At the DD-PBE0 on HSE06 geometries level, rhenium in an interstitial position in elemental silicon (charge -1, spin 1, about Td symmetry, nucleus: Si with 4 Si at 2.35 to 2.36 Å, 4.49 Å from the atom with the most spin, mean of 12 alike) (remark: sensitive to the k-mesh) shows a net spin on the atom (in its Voronoi cell) of 0.012 electrons.